Relaxed structures from a DFT study of the aqueous cleavage of the Si-O bond of Si(CH2CH2CF3)(OH)2-OSiH3 (a cluster model of a low-k film or a silane's monolayer) by water; 3 further explicit waters

They can include metastable forms and fragments. Learned potentials proposed many of the starting structures.

The reactants' complex (3 C, 3 F, 17 H, 7 O and 2 Si atoms, singlet), relaxed in B3LYP-D4 in a continuum of water:
32
pbc="F F F"
O 1.264 0.058 0.739
Si 0.105 -0.777 -0.085
O -1.387 -0.183 0.283
C 0.313 -0.701 -1.926
C 0.202 0.707 -2.523
C 0.323 0.73 -4.027
F 0.209 1.988 -4.521
F 1.513 0.255 -4.471
F -0.632 -0.007 -4.645
O 0.243 -2.323 0.414
Si 0.401 -3.452 1.599
O -1.918 -0.408 2.906
O -1.547 2.61 0.022
O 1.168 2.714 0.416
O 0.749 -0.116 3.497
H 1.293 1.049 0.607
H -1.669 -0.271 1.238
H -0.453 -1.364 -2.364
H 1.293 -1.145 -2.168
H 0.989 1.373 -2.139
H -0.766 1.173 -2.287
H 1.646 -3.213 2.367
H -0.764 -3.391 2.515
H 0.459 -4.784 0.955
H -0.992 -0.313 3.241
H -2.177 -1.314 3.133
H -2.059 2.958 0.768
H -1.604 1.631 0.108
H 1.587 2.997 -0.411
H 0.194 2.802 0.255
H 1.049 0 2.567
H 0.966 0.719 3.939

The products' complex (3 C, 3 F, 17 H, 7 O and 2 Si atoms, singlet), relaxed in B3LYP-D4 in a continuum of water:
32
pbc="F F F"
O -3.032 -0.072 -0.595
Si -1.455 0.308 -0.291
O -1.459 1.644 0.65
C -0.503 0.704 -1.837
C -0.364 -0.476 -2.805
C 0.421 -0.144 -4.048
F -0.136 0.858 -4.772
F 1.692 0.244 -3.78
F 0.518 -1.207 -4.885
O 1.762 -0.644 1.048
Si 3.034 -0.649 -0.014
O -1.23 1.14 3.305
O 1.502 1.109 3.005
O -1.885 -1.47 3.007
O -0.818 -0.999 0.491
H -3.227 -0.881 -1.09
H -1.447 1.533 1.635
H 0.493 1.064 -1.529
H -1.003 1.553 -2.333
H -1.346 -0.839 -3.148
H 0.154 -1.325 -2.332
H 3.212 0.686 -0.639
H 2.704 -1.652 -1.05
H 4.296 -1.027 0.672
H 0.53 1.183 3.17
H -1.711 1.617 3.998
H 1.782 2.001 2.747
H 1.713 0.041 1.782
H -1.516 0.191 3.36
H -1.331 -2.1 3.492
H 0.157 -0.949 0.686
H -1.509 -1.444 2.096

An intermediate (3 C, 3 F, 17 H, 7 O and 2 Si atoms, singlet), relaxed in B3LYP-D4 in a continuum of water:
32
pbc="F F F"
O 1.521 0.821 0.283
Si 0.003 -0.005 0.237
O -1.431 0.891 -0.03
C -0.004 -1.866 0.598
C 0.362 -2.825 -0.535
C 0.425 -4.268 -0.106
F 0.735 -5.094 -1.139
F 1.36 -4.498 0.85
F -0.749 -4.726 0.399
O 0.185 -0.154 -1.513
Si -0.804 -0.128 -2.799
O -0.206 0.38 1.992
O -0.858 3.436 -0.895
O 1.142 3.335 0.727
O -0.184 2.877 2.829
H 1.956 0.771 -0.583
H -1.896 1.106 0.793
H -1.012 -2.103 0.978
H 0.676 -2.028 1.451
H 1.348 -2.59 -0.963
H -0.367 -2.784 -1.356
H -0.091 -0.722 -3.963
H -2.048 -0.919 -2.584
H -1.212 1.252 -3.182
H -0.228 1.896 2.591
H 0.419 -0.09 2.562
H -1.153 2.509 -0.703
H -0.642 3.447 -1.841
H 0.403 3.506 0.036
H 1.403 2.356 0.559
H 0.648 3.288 1.641
H 0.301 2.929 3.667

An intermediate (3 C, 3 F, 17 H, 7 O and 2 Si atoms, singlet), relaxed in B3LYP-D4 in a continuum of water:
32
pbc="F F F"
O 0.877 2.119 -1.58
Si 0.34 1.085 -0.383
O -1.274 1.187 0.099
C 1.284 -0.502 -0.018
C 0.673 -1.267 1.162
C 1.413 -2.532 1.507
F 0.837 -3.19 2.545
F 2.702 -2.313 1.866
F 1.455 -3.416 0.478
O 0.904 2.02 0.951
Si 2.168 2.323 1.929
O -1.506 -2.316 -1.498
O -3.036 -0.91 0.258
O -0.45 0.116 -2.002
O -2.491 1.489 -3.125
H 1.304 2.912 -1.225
H -1.366 1.702 0.915
H 1.331 -1.152 -0.902
H 2.323 -0.222 0.223
H 0.658 -0.658 2.079
H -0.364 -1.567 0.954
H 2.576 1.108 2.685
H 3.349 2.801 1.159
H 1.785 3.377 2.904
H -2.106 -1.957 -0.796
H -0.865 -2.868 -1.025
H -3.041 -1.211 1.179
H -2.416 -0.14 0.241
H -1.188 0.621 -2.434
H -0.803 -0.8 -1.832
H -2.212 2.066 -3.853
H -2.86 2.093 -2.461

A reactant or product on its own (3 C, 3 F, 7 H, 3 O and 1 Si atoms, singlet), relaxed in B3LYP-D4 in a continuum of water:
17
pbc="F F F"
O 1.807 0.226 -1.801
Si 1.034 -0.916 -0.902
O 2.216 -1.298 0.178
O 0.573 -2.212 -1.806
C -0.522 -0.303 -0.101
C -0.323 0.953 0.755
C -1.589 1.436 1.416
F -2.12 0.525 2.269
F -1.379 2.56 2.144
F -2.568 1.735 0.527
H 1.336 0.624 -2.547
H 2.028 -1.97 0.85
H 1.243 -2.698 -2.312
H -0.929 -1.127 0.509
H -1.259 -0.112 -0.9
H 0.052 1.795 0.154
H 0.401 0.78 1.566
